Calculated properties

[LAK on r2SCAN geometries] amorphous InGaZnO4 quenched at 270 K/ps, O atom (bonded to 1 In, 1 Ga and 1 Zn; to 2 In, 1 Ga and 1 Zn without the defect; 3.05 Å from the defect) at interstitial H (charge -1; as a hydroxyl; nearest metals Ga at 2.2 Å, In at 2.6 Å, In at 2.6 Å, Zn at 2.9 Å and In at 3.4 Å) (remark: such values missed their lab check; a learned potential made the glass; it may ionize in a larger cell; metals trap two of the electrons, and in HSE06 such forms are almost never as stable as charge +1): quadrupole coupling C_Q of ¹⁷O = 5.15 MHz